Q: What does DFT-PBEsol give for YNiIn (space group #62)?
A: The density of states within about 0.4 eV of the Fermi level is 0.634 states/eV per atom and the energy relative to the P-62m structure is 21.76 meV/atom.

Task: estimate the DFT (LDA) result for Fe3PtNi2 (space group #51).
Answer: density of states within about 0.4 eV of the Fermi level 0.984 states/eV per atom, spin polarisation near the Fermi level -15.39 % and largest spin moment on one atom 2.626 μB

Task: estimate the DFT-HSE06 result for CaCu4As2 (space group #136) (in the CaCu4P2 lattice).
Answer: density of states within about 0.4 eV of the Fermi level 0.115 states/eV per atom

Q: What does DFT-PBEsol give for Nb2Re2STe7 (space group #156)?
A: The density of states within about 0.4 eV of the Fermi level is 0.775 states/eV per atom and the largest spin moment on one atom is 0.306 μB.